Computed values

Formula  Case  Method  Remark  Carbon-oxygen distance in the activated complex (bond being broken) [Å]  TS imaginary mode frequency with a frozen slab (absolute value) [1/cm]  net adsorbate charge at the transition state from Bader analysis [e]  ZPE correction to the forward barrier [eV]
bond-breaking step CO2* → CO* + O* on oxygen-precovered ruthenium (10-15), 8.9 O nm⁻²  1.35 nm² cell  rev-vdW-DF2  the barrier may be too high, as the path starts above the reactants' lowest state; the layer rearranges into a higher form than its reference, and a lower one may exist; the search may have missed a lower arrangement of the layer  1.60  323  -0.80  -0.07